compound & symmetry & case & theory & remark & classical activation energy for hole capture at charge -1, from the CC diagram [eV] \\
\hline
polar orthorhombic HfO2 & Pca21 & O_i, spin-polarized, total moment 0 μB at charge state 0 and 1 μB at charge state -1 & HSE06 & a lower electronic state was found; one charge is never the lowest (negative U); such barriers missed their lab check, and real ones can be far lower & 0.00 \\